Computed values

hexagonal SrSn$_{2}$ (P6$_{3}$/mmc) by r2SCAN+rVV10 => bulk modulus K 38 GPa
tetragonal Ga$_{4}$GeSb$_{2}$Se (I-42m) by r2SCAN+rVV10 => bulk modulus K 58 GPa
monoclinic CrTc$_{2}$O$_{2}$F$_{7}$ (C2/c) by r2SCAN+U => bulk modulus K 38 GPa
rhombohedral K$_{2}$Si$_{2}$B$_{6}$O (R-3m) by DFT-r2SCAN => bulk modulus K 112 GPa